Compound, System, Theory, Result
gaseous Y(NEtMe)2(OH)⁺, "doublet, rearranged, cation of: bis(ethylmethylamido)(hydroxo)yttrium", ωB97X-D3(BJ), Hirshfeld charge on the Y atom 0.82 e; Hirshfeld spin population on the Y atom 0.02
gaseous YCl2(NMe2)⁻, "doublet, anion of: dichloro(dimethylamido)yttrium", ωB97X-D3(BJ), Hirshfeld charge on the Y atom 0.19 e; Hirshfeld charge on each Cl atom -0.40 e; Hirshfeld charge on the dimethylamido ligand -0.39 e; Hirshfeld spin population on the Y atom 0.92; Hirshfeld spin population on each Cl atom 0.02; Hirshfeld spin population on the dimethylamido ligand 0.04